First-principles data

Task: estimate the PBEsol result for a neutral Co-on-Y antisite in Co3Y2Ge in #166 (24-atom cell) (remark: doubtful: the cells may be in different spin or electronic states, so their differences needn't come from the stated change).
Answer: density of states within about 0.4 eV of the Fermi level 1.193 states/eV per atom